* PtTe (space group P4_2/mmc): DFT (LDA) (remark: doubtful: it includes the strain energy of another functional's geometry) formation energy -0.2 eV/atom
* RuNi2Pt2Pd (space group I-4m2): PET-OMat-S (machine-learned potential) shear modulus (Hill average) 87.49 GPa, Young's modulus (Hill average) 231.2 GPa, highest zone-centre vibration of the computed cell 230.2 cm⁻¹, energy of mixing from RuPt4Pd and RuNi4Pd in the P4/mmm structure -38.48 meV/atom, Poisson's ratio (Hill average) 0.321, longitudinal speed of sound in a polycrystal 4.800 km/s
* TiRuFeAl (space group F-43m), Os_Ru, 1 out of 8: DFT-PBEsol lattice constant a 5.914 Å, mean distance from the doped site to its 8 nearest neighbours 2.569 Å, change in volume per atom 0.192 %
* La4InTe3 (space group I4/mmm): hybrid DFT (HSE06) density of states within about 0.4 eV of the Fermi level 0.336 states/eV per atom